First-principles data

Calculations on ScRh3B2 (P6/mmm, hexagonal) with GGA-PBEsol yield an enthalpy of formation of -0.69 eV per atom. Calculations on Pb2Mg2S3Se (R-3m, rhombohedral) with PET-OMAD-S (machine-learned potential) yield an enthalpy of formation of -0.95 eV per atom. Calculations on CdSc3N (Pm-3m, cubic) with RPA@r²SCAN (remark: doubtful: it includes the strain energy of another functional's geometry) yield an enthalpy of formation of -1.03 eV per atom. Calculations on GaB4P4Sb (I-4, tetragonal) with PET-OMat-S (machine-learned potential) yield an enthalpy of formation of -0.17 eV per atom. With r²SCAN, we obtain for In3Ga2AsSb4 (R3m, rhombohedral) an enthalpy of formation of -0.25 eV per atom. With GGA-PBEsol, we obtain for AgCu (P6_3/mmc, hexagonal) an enthalpy of formation of 0.39 eV per atom. With HSE06, we obtain for CaCuAgIn (F-43m, cubic) an enthalpy of formation of -0.22 eV per atom. With r²SCAN+D3(BJ)+SOC, we obtain for Hg2Zn4S5Se (R3m, rhombohedral) (remark: doubtful: it includes the strain energy of another functional's geometry) an enthalpy of formation of -0.72 eV per atom.